Simulation summary

DFT-PBEsol run on copper molybdenum tungsten oxide Cu2MoWO7 (space group P-1) finished: volume per atom = 12.0 A^3/atom
DFT-PBEsol run on barium gallium tin antimonide BaGaSnSb3 (space group P2_1/m) finished: volume per atom = 31.7 A^3/atom
DFT-r2SCAN run on intermetallic ScRuPtSn (space group I-4m2) finished: volume per atom = 16.8 A^3/atom
HISS run on intermetallic Pd2Bi (space group Cmc2_1) finished: volume per atom = 18.6 A^3/atom